Simulation summary

[r2SCAN on r2SCAN+rVV10 geometries] α-cristobalite SiO2(101) slab with single (Q3) silanols at a coverage of 4.9 nm⁻², O atom (in C3H9O4Si; bonded to O and Si) of the adsorbed product of the step O-SiHMe(OEt)* + O3 → O-SiH(OEt)(OOOMe)* (earlier: SiHMe(OEt)2 binds at O-H and loses OEt as EtOH), coverage 0.61 × 10¹⁴ cm⁻² (remark: the product may have lower forms): ground-state partial charge on O from Bader analysis = -0.84 e
[r2SCAN on r2SCAN+rVV10 geometries] bare monoclinic HfO2(-111), O atom (bonded to O and 2 Hf of the surface) of adsorbed atomic O, coverage 0.76 per nm² (remark: less sure, as electrons probably drifted into a level that the hole pulls down): Bader atomic charge q(O) in the core-hole final state, hole charge counted = -0.36 e, ΔN_Bader of the adsorbate (core-hole state minus ground state, overestimates charge transfer) = 0.73